Computed values

1. initially bare Al(110), after adsorbing 1.1 H per nm², 0.90 nm² cell: r²SCAN+rVV10 (remark: from a provisional projection) avg. ICOHP (Al–Al back bonds, intact), before modification, surface Al binding 1 added H -2.21 eV, final-state average ICOHP of the unbroken back bonds to Al of surface Al atoms having 1 added H neighbours -1.91 eV